Computed values

[a mean-field microkinetic model on r2SCAN+rVV10//rev-vdW-DF2 (worse than guessing on published processes)] thermal ALD of ruthenium films on a (0001)-oriented Ru substrate by successive exposures to (EtCp)2Ru, O2 and NH3, doses: 10 Pa for 2 s then 100 Pa for 10 s then 100 Pa for 10 s, with 5 s purges (remark: this model missed its lab check; the model has no sink for the precursor's carbon, so any that stays limits growth; no growth of Ru, with solid RuO2 favoured; that may be false, as this functional puts deposition too far uphill): net Ru growth per cycle (100 °C) = 0.00 atoms/nm², net Ru growth per cycle (200 °C) = 0.00 atoms/nm²